{"formula": "intermediate of the gas-phase silylation Rh(acac)(cod) + SiH2Cl2 → Rh(SiHCl2)(cod) + Hacac", "case": "singlet, whose only reacting bonds are the old Rh-O and the new Rh-Si; Hacac: acetylacetone (enol), acac: acetylacetonate, cod: 1,5-cyclooctadiene", "xc": "ωB97X-D3(BJ)", "Rh-O distance (bond that the reaction breaks) [Å]": 2.04, "Rh-O Mayer bond order (bond that the reaction breaks)": 0.82, "H-Si distance (bond that the reaction breaks) [Å]": 2.49, "H-Si Mayer bond order (bond that the reaction breaks)": 0.08, "Rh-Si distance (bond that the reaction forms) [Å]": 2.26, "Rh-Si Mayer bond order (bond that the reaction forms)": 0.93}